First-principles data

Crystal, Space group, Theory, "Calculated direct bandgap E_g,dir (G0W0 with SOC) [eV]", Lowest direct bandgap relative to the fundamental bandgap (one-shot GW with spin-orbit interaction) [eV]
Mg3MoO6, R-3, G0W0@r²SCAN (with r²SCAN's spin-orbit coupling added), 4.53, 0.12
Al2Ge2O7, C2/c, G0W0@r²SCAN (with r²SCAN's spin-orbit coupling added), 7.01, 0.00
Ag2ZnSnTeS3, Cm, G0W0@r²SCAN (with r²SCAN's spin-orbit coupling added), 0.97, 0.00